formula; symmetry; case; theory; remark; result; experiment
triclinic Si7Ge3Sn4; P1; Ga atom occupying a Sn lattice site (next to 1 Si and 3 Sn), 1/8 substitution; rev-vdW-DF2; -; theoretical highest occupied to lowest unoccupied eigenvalue gap 0.000 eV; -
monoclinic ZnMoF6; C2/m; sheet, layer number N = 1; HSE03; -; conduction band minimum below the vacuum level 5.65 eV; -
Na4InBr5; I4/m; (110) surface, 13.5 Å film; HSE06; -; theoretical minimum direct band gap 3.492 eV; -
O3-NaTiS2; R-3m; neutral interstitial H atom, relative to the pure elements, supercell of 28 atoms; PET-MAD-S 1.6 (machine-learned potential); -; energy of formation 1.23 eV; -
zinc-blende GaSb; F-43m; Sc substituting for Ga, 1 in 16; HSE06; -; "theoretical largest eigenvalue gap in the neighborhood of the Fermi level 0.917 eV; theoretical highest occupied to lowest unoccupied eigenvalue gap 0.917 eV"; undoped GaSb (sphalerite, F-43m): band gap = 0.68 eV (298 K)
delafossite AgAlO2; R-3m; As atom occupying an Ag lattice site, 1/7 substitution; PBEsol; doubtful: differences from other cells or methods may come from unequal k-meshes, smearings or other settings; maximum atom-resolved spin moment 0.086 μB; -
orthorhombic Rh3Co7; Amm2; -; HSE06; doubtful: it includes the strain energy of another functional's geometry; E_f -0.06 eV atom⁻¹; -
trigonal RuI3; P-31m; sheet, 2-layer slab; r2SCAN+D3(BJ); -; electron work function 5.41 eV; -